Within r2SCAN meta-GGA, a (010)-oriented surface of CaLaMgTaO6 (space group Pc) is found to have an ionisation energy of 6.38 eV.

Within r2SCAN meta-GGA, a (111)-oriented surface of Mg3N2 (space group Ia-3) is found to have an ionisation energy of 3.51 eV.

Within r2SCAN meta-GGA, a (110)-oriented surface of BaSiP2 (space group I-42d) is found to have an ionisation energy of 4.17 eV.

The (110) surface of HfSi2O6 (space group C2/c) was studied in r2SCAN meta-GGA, where its ionisation energy equals 7.21 eV.